First-principles data

1. InAg$_6$F$_{12}$ in R-3, #148: HSE06 hybrid DFT max abs(m) in Ag atomic spheres 0.33 Bohr magnetons, max abs(m) in F atomic spheres 0.13 Bohr magnetons
2. Li2Zn(CO3)2 in R-3: HSE06 hybrid DFT calculated band-gap energy 5.75 eV
3. GaRu$_2$Sc$_3$ in P4/mmm, #123: r2SCAN meta-GGA 4p orbital population per Ga atom (occupied states) 2.4, centroid of the occupied Ga 4p PDOS (E$_F$ = 0) -2.23 eV
4. BSF in P2$_1$/m, #11: r2SCAN+rVV10 first-neighbor distance r(B–F) 1.34 Å, first-neighbor distance r(B–S) 1.96 Å